We ran r2SCAN on a complex of a vacancy on the As sublattice and Se at the As position in gallium(III) arsenide (net spin 0 μB at charge +2 and 1 μB at charge +1) (remark: one charge is never the lowest (negative U); the pair isn't bound at some charges) and found that its mass-weighted displacement ΔQ between the charge states (+2/+1) is 8.00 amu^½ Å and its largest displacement of an atom between the charge states (+2/+1) is 0.67 Å.